First-principles data

Ru3Sn7 (Im-3m) by BLYP -> lattice constant a 9.682 Å [measured: a = 9.35 Å (D8f)]